Simulation summary

underdense amorphous InGaZnO4 of density 5.53 g/cm³, Ga atom (bonded to 4 O; 2.60 Å from the defect) at interstitial H (charge -1; as a hydroxyl; nearest metals In at 2.5 Å, Ga at 2.5 Å, Ga at 2.6 Å, Zn at 2.6 Å and In at 3.1 Å)
functional: LAK on r2SCAN geometries
remark: such values missed their lab check; a learned potential made the glass; metals trap two of the electrons, and in HSE06 such forms are almost never as stable as charge +1; includes a lasting rearrangement of the glass
⁷¹Ga quadrupole coupling constant (C_Q): -15.8 MHz